Computed values

formula  symmetry  theory  refractive index (RI)  optical anisotropy Δn  experiment
Sc2Pb2O5  Pbam, no. 55  r²SCAN, of the electrons alone, at long wavelengths  2.370  0.040  -
lithium barium phosphate (LiBaPO4)  P31c, no. 159  r²SCAN, of the electrons alone, at long wavelengths  1.642  0.019  -
rubidium cadmium trifluoride (RbCdF3)  R-3, no. 148  r²SCAN, of the electrons alone, at long wavelengths  1.460  0.022  -
HfNaCsO3  I4mm, no. 107  r²SCAN, of the electrons alone, at long wavelengths  1.851  0.056  -
Ti2Nd2O5S2  I4/mmm, no. 139  r²SCAN, of the electrons alone, at long wavelengths  2.491  0.006  -
CdPbF6  R-3, no. 148  r²SCAN, of the electrons alone, at long wavelengths  1.589  0.033  -
Rb2LiScF6  Fm-3m  r²SCAN, of the electrons alone, at long wavelengths  1.492  0.000  -
PaTlO4  P4/nbm, no. 125  PBEsol, of the electrons alone, at long wavelengths  2.624  0.058  -
In2KF7  Cmmm, no. 65  r²SCAN, of the electrons alone, at long wavelengths  1.482  0.021  -
TlAgSe  Pnma  r²SCAN, of the electrons alone, at long wavelengths  3.622  0.250  -
MoNa3O4Cl  P-43m, no. 215  r²SCAN, of the electrons alone, at long wavelengths  1.603  0.000  -
Rb2C3O3  P-62m, no. 189  r²SCAN, of the electrons alone, at long wavelengths  1.564  0.170  -
mercury(II) molybdate (HgMoO4)  C2/c, no. 15  r²SCAN, of the electrons alone, at long wavelengths  2.226  0.342  -
Sr3O2(O2)  C2/m  r²SCAN, of the electrons alone, at long wavelengths  1.847  0.078  -
kyawthuite (bismuth antimonate)  -  r²SCAN, of the electrons alone, at long wavelengths  2.225  0.112  -
RbScSe2O6  P63mc, no. 186  r²SCAN, of the electrons alone, at long wavelengths  1.767  0.225  -
Mn2MoP12  C2/c, no. 15  r²SCAN, of the electrons alone, at long wavelengths  4.429  0.107  -
elpasolite Cs2NaLuBr6  Fm-3m  r²SCAN, of the electrons alone, at long wavelengths  1.710  0.000  -
TlK3F4  Pm-3m, no. 221  LDA, of the electrons alone  1.665  0.000  -
Cu3HoBr6  R3, no. 146  r²SCAN, of the electrons alone, at long wavelengths  1.981  0.135  -
TaHoCa2O6  P21/c, no. 14  r²SCAN, of the electrons alone, at long wavelengths  2.019  0.025  -
ordered Na0.5Li0.5NbN2  R-3m, no. 166  r²SCAN, of the electrons alone, at long wavelengths  3.096  1.347  -
ZrVO7P  P213, no. 198  r²SCAN, of the electrons alone, at long wavelengths  1.817  0.000  -
lanthanum magnesium titanate (La2MgTiO6)  Pmma, no. 51  r²SCAN, of the electrons alone, at long wavelengths  2.219  0.058  -
TlIO3  R3m  r²SCAN, of the electrons alone, at long wavelengths  2.067  0.159  TlIO3 (phase not stated): refractive index 2.04 (at 532 nm, in the basal plane, 298 K)
scandium tantalate (ScTaO4)  Pnc2, no. 30  r²SCAN, of the electrons alone, at long wavelengths  2.176  0.077  -
ordered K0.6Na0.4F  I4/mmm, no. 139  r²SCAN, of the electrons alone, at long wavelengths  1.379  0.003  -
SrZnGeO4  I-4  r²SCAN, of the electrons alone, at long wavelengths  1.787  0.025  -
brannerite-type MgV2O6  C2/m  r²SCAN, of the electrons alone, at long wavelengths  2.160  0.376  -
GeNF  P213, no. 198  r²SCAN, of the electrons alone, at long wavelengths  1.987  0.000  -
lead(II) formate (Pb(HCO2)2)  P21/c, no. 14  r²SCAN, of the electrons alone, at long wavelengths  1.763  0.178  -
cadmium metagermanate ilmenite  R-3, no. 148  r²SCAN, of the electrons alone, at long wavelengths  2.050  0.009  -